{"compound": "Al3BN2P2", "space_group": "P3m1", "method": "PBEsol", "E_form [eV atom⁻¹]": -0.31}
{"compound": "In2Te", "space_group": "Cmcm", "method": "BEEF-vdW", "E_form [eV atom⁻¹]": -0.21, "experiment": "In2Te (orthorhombic, Pnnm): formation enthalpy -79.9 kJ/mol (298 K)"}
{"compound": "AlCu4Zr", "space_group": "F-43m", "method": "MS2", "remark": "doubtful: it includes the strain energy of another functional's geometry", "E_form [eV atom⁻¹]": -0.22}
{"compound": "CuRh2", "space_group": "I4/mmm", "method": "PET-OMat-S (machine-learned potential)", "E_form [eV atom⁻¹]": 0.07}